First-principles data

r2SCAN+rVV10 predicts that a C atom (in a molecule with no bond to the surface; bonded to 3 H and C) of intact adsorbed BuPO3H2 on α-cristobalite SiO₂(101) surface with 4.9 single silanol groups per nm² (adsorption density 0.61 nm⁻²) has a d_C-H of 1.09 Å, a d(C–C) of 1.52 Å and a height above the topmost non-hydrogen atom of the adsorbate-free surface of 3.8 Å.
DFT (r2SCAN) gives an O atom (bonded to 1 In, 1 Ga and 1 Zn at 1.83 to 2.17 Å) in amorphous InGaZnO4 (defect-free, quenched sample 1) (remark: such values missed their lab check; a learned potential made the glass) a ¹⁷O quadrupole coupling C_Q (eQV_zz/h) of 5.58 MHz and an asymmetry ηQ of the quadrupole coupling tensor of 0.34.
HISS predicts that As on Hf's site in monoclinic HfO2 (space group P21/c) (net spin 1 μB at charge -4 and 0 μB at charge -5) (remark: it has rearranged away from the named sites; one charge is never the lowest (negative U); an unsure charge correction) has an offset ΔQ of the potential energy curve minima for charge states -4 and -5 of 3.84 amu^½ Å and a peak atomic displacement for the -4/-5 charge-state pair of 0.22 Å.
detailed balance with unit sticking on rev-vdW-DF2 gives CO₂ adsorbed on the Ru(10-11) surface (remark: this method missed its lab check on binding energies) a log10(kd/s⁻¹) for desorption at 200 °C of 7.4, a log10(kd/s⁻¹) for desorption at 300 °C of 9.0 and a log10(kd/s⁻¹) for desorption at 400 °C of 10.1.